Calculated properties

vdW-DF3-opt2 predicts that Pd5BiSe2 [I4/mmm] has a magnetization M of 0.00 μB per atom.
r2SCAN meta-GGA predicts that Nb4CoSi [I422] has a magnetization M of 0.00 μB per atom.
r2SCAN meta-GGA gives Tm6Cu16Al7 [Fm-3m] (remark: 4f moments left out) a magnetization M of 0.00 μB per atom.
r2SCAN meta-GGA predicts that orthorhombic yttrium tungstate [Pbcn] has a magnetization M of 0.00 μB per atom.
r²SCAN+rVV10 predicts that CoScTe [F-43m] has a magnetization M of 0.00 μB per atom.
r²SCAN+rVV10 predicts that Rb3YF6 [Fm-3m] has a magnetization M of 0.00 μB per atom.
r2SCAN meta-GGA predicts that SrNiN [Pnma] (remark: the magnetic order is undecided) has a magnetization M of 0.11 μB per atom.
r2SCAN meta-GGA gives Cs2HgBr4 [P21/c] a magnetization M of 0.00 μB per atom.
r²SCAN+U predicts that CaTiF5 [C2/c] (remark: the magnetic order is undecided) has a magnetization M of 0.14 μB per atom.
r²SCAN+rVV10 gives GaSb3Se6 [P21/m] a magnetization M of 0.00 μB per atom.
HSE06 hybrid DFT gives La2MgO4 [Cmce] a magnetization M of 0.00 μB per atom.
r2SCAN meta-GGA predicts that Y2AgZn16 [R3m] has a magnetization M of 0.00 μB per atom.